With r²SCAN+rVV10, we obtain for the V₃Sb(110)/LaS(100) interface an ideal work of separation (W_sep) of 2.59 J/m², a shortest nearest-neighbor distance across the interface of 2.33 angstrom and a Φ(film) − Φ(substrate) of 1.78 eV.
Calculations on the Ti₂O(0001)/AlN(101̄0) interface with r²SCAN+rVV10 (remark: this method failed a lab check: work of separation) yield an ideal work of separation (W_sep) of 3.03 J/m².